Task: estimate the r2SCAN with HSE06 band edges result for an indium monovacancy (VIn) in ordered In0.25Al0.75As (space group #215).
Answer: number of unpaired electrons per defect of charge -2 1

Task: estimate the r2SCAN with HSE06 band edges result for interstitial Cd in CdO (space group Fm-3m) (in the growth that favours it most) (remark: further charges may be stable).
Answer: ΔEf(q = +2) with the Fermi energy at the VBM 0.50 eV, ΔEf(q = +1) with the Fermi energy at the VBM 1.37 eV and ΔEf(q = 0) with the Fermi energy at the VBM 2.26 eV

Q: What does r²SCAN give for KAuH (space group #12)?
A: The modulus of the gold nuclear quadrupole coupling e²Qq/h is 1199 MHz and the highest ν_NQR(Au) is 600 MHz.

Task: estimate the r²SCAN result for La2CoIr (space group Amm2).
Answer: modulus of the iridium nuclear quadrupole coupling e²Qq/h 402 MHz and highest ν_NQR(Ir) 226 MHz

Q: What does r²SCAN give for Ta3Mo2Ir (space group #65)?
A: The iridium electric field gradient (Vzz) is 26.7 ×10²¹ V/m² and the electric field gradient asymmetry η at the iridium nucleus is 0.09.

Task: estimate the HSE06 + spin-orbit coupling result for free holes in LiCaN (space group #62).
Answer: thermopower S with 1e+18 carriers/cm³ at 300 K 663 μV K⁻¹, thermopower S with 1e+19 carriers/cm³ at 300 K 465 μV K⁻¹, thermopower S with 1e+20 carriers/cm³ at 300 K 275 μV K⁻¹ and thermopower S with 1e+21 carriers/cm³ at 300 K 138 μV K⁻¹

Q: What does r²SCAN give for La2Cu3AuSn4 (space group #115)?
A: The gold electric field gradient (Vzz) is -7.38 ×10²¹ V/m² and the electric field gradient asymmetry η at the gold nucleus is 0.00.

Task: estimate the r²SCAN result for RhRuO4 (space group #109) (remark: The state that began with all its spins parallel has lost its moments, and lies 21 meV per spin above this order in r2SCAN, which is far less than parallel spins do in the model. So its spins don't follow the model, and none of these values can be relied on).
Answer: Curie–Weiss temperature -67 K, magnon bandwidth 417 meV and largest spin-wave velocity 110 km/s

Q: What does r2SCAN + spin-orbit coupling give for CrMnSb2 (space group #164)?
A: The orbital moment of Cr for c-axis magnetisation is -0.009 μB, the orbital moment of Mn for c-axis magnetisation is 0.028 μB, the orbital moment of Sb for c-axis magnetisation is 0.012 μB, the m_orb(Cr) for M ∥ a is -0.001 μB, the m_orb(Mn) for M ∥ a is 0.039 μB and the m_orb(Sb) for M ∥ a is 0.012 μB.

Q: What does r²SCAN give for Mg3Ir3Cu2B (space group #189)?
A: The boron electric field gradient (Vzz) is -0.10 ×10²¹ V/m², the modulus of the boron nuclear quadrupole coupling e²Qq/h is 0.100 MHz and the highest ν_NQR(B) is 0.050 MHz.

Q: What does r²SCAN give for Mg4RhPt2 (space group #166)?
A: The platinum electric field gradient (Vzz) is 7.41 ×10²¹ V/m² and the electric field gradient asymmetry η at the platinum nucleus is 0.00.

Task: estimate the r²SCAN result for TiMn (space group #227).
Answer: volume scaling exponent of the magnetic moment 0.76 and bulk modulus (K) 90.5 GPa